Computed values

[LDA on PBEsol geometries] Mo65C35 with an amorphous structure, rapidly cooled from the liquid state (remark: some light atoms bonded to each other; a learned potential made the glass): density of states at the Fermi level = 0.56 states/(eV atom)